First-principles data

Rb6Au2H3Br (space group C2/m) was studied in r2SCAN+rVV10 shifted to the HSE06 gap, where its refractive index (589 nm, 9° from c) equals 2.04, its n(589 nm) nearly ⊥ bc equals 2.33 and its refractive index along the b axis at 589 nm equals 3.64.
Th3HgC (space group Pm-3m) was studied in r2SCAN, where its N(E_F) including spin-orbit coupling equals 0.66 per eV per atom.
K3La2ErSe6 (space group C2/m) was studied in r2SCAN+rVV10, where its formation energy equals -2.07 eV per atom.
Within r2SCAN+rVV10, Tl2Y2UTe6 (space group C2/m) is found to have an electron effective mass along a of 2.9 m_e and a m_e* along b of 3.5 m_e.
Within r2SCAN+rVV10, Na4Ho3YSe8 (space group R-3m) is found to have an energy above hull (E_hull) of 0.0 meV per atom and a density ρ of 5.46 g/cm^3.
TiSi2O6 (space group C2/c) was studied in HSE06, where its calculated electronic band gap equals 5.22 eV.
AuAsTe4 (space group C2/m) was studied in r2SCAN+rVV10, where its plasma frequency equals 7.50 eV, its Fermi velocity v_F (rms) equals 11.2 ×10⁵ m/s, its ρ_0 × λ equals 10.3 ×10⁻¹⁶ Ω m², its min. plasma freq. equals 6.75 eV, its largest intraband plasma frequency equals 8.21 eV and its ρ_0λ along the best axis equals 8.72 ×10⁻¹⁶ Ω m².
Within r2SCAN+SOC, Cs3MnBr7 (space group P4/mbm) is found to have an orbital magnetic moment of manganese with spins along c of 0.041 μB and a Mn orbital moment for magnetization along the a axis of 0.045 μB.
CaAu2Zn2In (space group P-3m1) was studied in r2SCAN, where its N(E_F) including spin-orbit coupling equals 0.32 per eV per atom.
ZrCoIn5 (space group P4/mmm) was studied in r2SCAN, where its wavelength of the reflectance dip equals 660 nm and its reflectivity at the dip equals 50 %.
Within r2SCAN+rVV10, K2Na(CO3)(HCO3)·2H2O (space group Pnma) is found to have an elastic stiffness constant C11 of 38.3 GPa, an elastic stiffness constant C12 of 16.4 GPa, an elastic stiffness constant C13 of 14.3 GPa, an elastic stiffness constant C22 of 55.2 GPa, an elastic stiffness constant C23 of 18.1 GPa and an elastic stiffness constant C33 of 38.3 GPa.
Within r2SCAN+U, TmCrO4 (space group I4_122) is found to have a magnitude of C_Q(O) of 2.59 MHz and a highest-frequency O NQR line of 0.685 MHz.
Within r2SCAN, CeNi5B2 (space group Immm) is found to have a 5d-projected local density of states at the Fermi level per eV per cerium atom of 0.52, a 4f-projected local density of states at the Fermi level per eV per cerium atom of 1.23, a 3d-projected local density of states at the Fermi level per eV per nickel atom of 0.34 and a 2p-projected local density of states at the Fermi level per eV per boron atom of 0.27.
Within r2SCAN, BaY4Au5 (space group P4/mmm) is found to have a Ba-site V_zz of -14.7 ×10²¹ V/m², an EFG asymmetry parameter η at the Ba site of 0.00, a magnitude of C_Q(Ba) of 83.6 MHz and a highest-frequency Ba NQR line of 41.8 MHz.
Within r2SCAN, BaSr4U3O14 (space group Cmce) is found to have an energy above hull (E_hull) of 0.0 meV per atom, a cohesive energy of the solid of 6.39 eV per atom, a density ρ of 6.63 g/cm^3 and a formation enthalpy with spin-orbit coupling of -3.455 eV per atom.
Within r2SCAN, Ca2RuRhSi2 (space group P-4m2) (remark: metallic, and in good metals electrons carry most of the heat) is found to have a B/G ratio of 1.46, a longitudinal acoustic velocity of 5.62 km/s, a transverse sound velocity of 3.36 km/s, an average sound velocity of 3.72 km/s, a Debye temperature (Θ_D) of 410 K and a κ_L,min of 0.94 W/(m·K).
Within r2SCAN, LaYRh4In2 (space group P-6m2) is found to have a real relative permittivity (n² − k²) at 633 nm of -5.2 and an imaginary part of the dielectric function at 633 nm of 22.
KCdNpCl6 (space group P-31c) was studied in r2SCAN+U, where its opposite-spin valence band edge below the VBM equals 2.10 eV and its opposite-spin conduction band edge above the CBM equals 0.10 eV.
NaCaVF6 (space group P4_2nm) was studied in r2SCAN+U, where its d_NN(V–F) equals 1.93 Å, its d_NN(Ca–F) equals 2.22 Å and its d_NN(Na–F) equals 2.24 Å.
ScHf4N5 (space group I4/m) was studied in r2SCAN, where its absorptive part of the interband relative permittivity at 3 eV equals 0.48 and its absorptive part of the interband relative permittivity at 5 eV equals 2.8.
Within r2SCAN, Ga3Sn2 (space group R-3m) is found to have a reflectivity at 450 nm of 91 %, a reflectivity at 550 nm of 91 %, a reflectivity at 633 nm of 89 % and a reflectivity at 650 nm of 89 %.
BaCu2InS4 (space group I-42m) was studied in r2SCAN, where its calculated electronic band gap equals 0.00 eV.
Within r2SCAN, PtCu4Zn4 (space group I4/mmm) is found to have an absorptive part of the interband relative permittivity at 0.5 eV of 111, an absorptive part of the interband relative permittivity at 0.75 eV of 37, an absorptive part of the interband relative permittivity at 1 eV of 15, an absorptive part of the interband relative permittivity at 1.25 eV of 8.7, an absorptive part of the interband relative permittivity at 1.5 eV of 6.6 and an absorptive part of the interband relative permittivity at 2 eV of 6.6.
Within r2SCAN+SOC, Na2Ba(SeO3)2 (space group P-1) is found to have a r2SCAN-calculated gap including spin-orbit effects of 4.75 eV.